DFT results

DFT-PBEsol gives monoclinic TiIr₃O₈ [P2/m, monoclinic] a near-Fermi-level density of states (DOS, window half-width ≈ 0.4 eV) of 0.395 states/eV per atom.

DFT-PBE predicts that monoclinic Ga₃PAs₂ [Cm, monoclinic] (remark: doubtful: it includes the strain energy of another functional's geometry) has a configurational energy relative to the ordered Cm structure containing 44% unlike pairs of 0.488 meV per atom.